Calculated properties

ordered Cs<sub>0.25</sub>K<sub>0.75</sub>F [Pm-3m] by rSCAN (remark: doubtful: it includes the strain energy of another functional's geometry) → formation energy referenced to the Fm-3m phases of CsF and KF 60.25 meV atom⁻¹